Calculated properties

When methoxo(methyl)bis(methylcyclopentadienyl)hafnium adsorbed on amorphous Al₂O₃ surface with an OH density of 7.2 nm⁻² (2.22 nm² periodic slab, gas held at 10 Pa) is calculated with transition-state theory on ωB97M-V//r²SCAN+rVV10 (remark: not checked against measurements; includes a rearrangement of the surface; one patch of a glass that a learned potential made; the slab has a lower form), the log10 of the equilibrium fractional coverage by the intact molecule, ignoring reactions (250 °C) is -4.8.
When MoO2Cl2 adsorbed on a full inhibitor layer of (dimethylamino)trimethylsilane (bound by SiMe3(NMe2) + H* → SiC3H9* + C2H7N; 2.8 per nm²), less one molecule per cell, on amorphous SiO₂ surface with an OH density of 4.1 nm⁻² (1.45 nm² periodic slab, gas held at 10 Pa) is calculated with transition-state theory on HSE06-D3(BJ)//r²SCAN+rVV10 (remark: not checked against measurements; one patch of a glass that a learned potential made; the slab has a lower form; with estimated vibrations), the log10 of the equilibrium fractional coverage by the intact molecule, ignoring reactions (400 °C) is -8.8.
We ran transition-state theory on r²SCAN+rVV10 on MoCl5 adsorbed on a full inhibitor layer of butanoic acid (bound by nPrCOOH → C4H7O* + O* + ½ H2; 4.0 per nm²) on bare W(110) (1.48 nm² cell, gas at 10 Pa) (remark: not checked against measurements; with estimated vibrations) and found that its log10 of the equilibrium fractional coverage by the intact molecule, ignoring reactions (400 °C) is -1.3.
When (2,4-dimethylpentadienyl)(ethylcyclopentadienyl)ruthenium adsorbed on a full inhibitor layer of acetic acid (bound by AcOH + NH2* → C2H3O2* + NH3; 4.3 per nm²) on amorphous Si3N4 with 4.3 NH2 and 4.3 NH per nm² (1.16 nm² cell, gas at 10 Pa) is calculated with transition-state theory on r²SCAN+rVV10 (remark: not checked against measurements; one patch of a glass that a learned potential made; the slab has a lower form; with estimated vibrations), the log10 of the equilibrium fractional coverage by the intact molecule, ignoring reactions (250 °C) is -6.6.
When Mo(C6H6)2 adsorbed on a full inhibitor layer of acetic acid (bound by AcOH → C2H3O* + O* + ½ H2; 3.9 per nm²) on bare Mo(110) (1.54 nm² cell, gas at 10 Pa) is calculated with transition-state theory on rev-vdW-DF2//r²SCAN+rVV10 (remark: not checked against measurements; a structure isn't fully relaxed; with estimated vibrations), the log10 of the equilibrium fractional coverage by the intact molecule, ignoring reactions (250 °C) is -3.2.
We ran transition-state theory on optB88-vdW//r²SCAN+rVV10 on H2O adsorbed on a full inhibitor layer of acetic acid (bound by AcOH + OH* → C2H3O2* + H2O; 4.5 per nm²) on hydroxylated monoclinic ZrO2(-111), with 4.5 bridging OH per nm² (1.33 nm² cell, gas at 10 Pa) (remark: r2SCAN+rVV10 missed its lab check on layers' densities and losses) and found that its log10 of the equilibrium fractional coverage by the intact molecule, ignoring reactions (250 °C) is -1.6.
We ran transition-state theory on optB88-vdW//r²SCAN+rVV10 on (dimethylamino)trimethylsilane adsorbed on H/O/TiN(111) with a full O layer on the next-layer N sites and an H:O ratio of 1:3, H sitting on O (0.93 nm² periodic slab, gas held at 10 Pa) (remark: not checked against measurements) and found that its log10 of the equilibrium fractional coverage by the intact molecule, ignoring reactions (250 °C) is -1.9.
When tetrakis(dimethylamido)hafnium adsorbed on a full inhibitor layer of thiophene (bound by thiophene → C4H3S* + ½ H2; 4.7 per nm²) on Cu(111) (clean surface) (1.48 nm² periodic slab, gas held at 10 Pa) is calculated with transition-state theory on rev-vdW-DF2//r²SCAN+rVV10 (remark: not checked against measurements; with estimated vibrations), the log10 of the equilibrium fractional coverage by the intact molecule, ignoring reactions (250 °C) is -11.6.
We ran transition-state theory on r²SCAN+rVV10 on (cyclopentadienyl)tris(dimethylamido)hafnium adsorbed on a full inhibitor layer of 1,3-dimethylimidazol-2-ylidene (bound by IMe + H* → C5H9N2*; 0.8 per nm²) on amorphous HfO₂ surface with an OH density of 6.7 nm⁻² (1.19 nm² periodic slab, gas held at 10 Pa) (remark: not checked against measurements; it binds more strongly between the inhibitors; one patch of a glass that a learned potential made; with estimated vibrations) and found that its log10 of the equilibrium fractional coverage by the intact molecule, ignoring reactions (250 °C) is -7.3.
We ran transition-state theory on r²SCAN+rVV10 on (cyclopentadienyl)tris(dimethylamido)hafnium adsorbed on a full inhibitor layer of 1-hexyne (bound by BuCCH → C6H9* + ½ H2; 6.3 per nm²) on Ru(0001) (clean surface) (1.57 nm² periodic slab, gas held at 10 Pa) (remark: not checked against measurements; with estimated vibrations) and found that its log10 of the equilibrium fractional coverage by the intact molecule, ignoring reactions (250 °C) is -10.1.
We ran transition-state theory on optB88-vdW//r²SCAN+rVV10 on HfCl4 adsorbed on a full inhibitor layer of aniline (bound by aniline → C6H6N* + H*; 4.5 per nm²) on bare (001) face of TiSi₂ in the C54 structure (Strukturbericht notation) (1.57 nm² periodic slab, gas held at 10 Pa) (remark: not checked against measurements; the slab has a lower form; with estimated vibrations) and found that its log10 of the equilibrium fractional coverage by the intact molecule, ignoring reactions (250 °C) is -9.9.
When H2 adsorbed on amorphous Ta₂O₅ at a coverage of 4.7 OH/nm² after conversion of one O-H* site to O-Ru(EtCp)* by Ru(EtCp)₂ with release of EtCpH (1.27 nm² periodic slab, gas held at 10 Pa) is calculated with transition-state theory on HSE06-D3(BJ)//r²SCAN+rVV10 (remark: not checked against measurements; one patch of a glass that a learned potential made; the adsorbed molecule has a nearly broken bond; the slab has a lower form), the log10 of the equilibrium fractional coverage by the intact molecule, ignoring reactions (250 °C) is -6.1.
When MoO2Cl2 adsorbed on a full inhibitor layer of aniline (bound by aniline + OH* → C6H6N* + H2O; 2.7 per nm²) on amorphous MoO3 with 4.1 OH per nm² (a model of molybdenum's native oxide) (1.46 nm² cell, gas at 10 Pa) is calculated with transition-state theory on HSE06-D3(BJ)//r²SCAN+rVV10 (remark: not checked against measurements; one patch of a glass that a learned potential made; with estimated vibrations), the log10 of the equilibrium fractional coverage by the intact molecule, ignoring reactions (400 °C) is -8.1.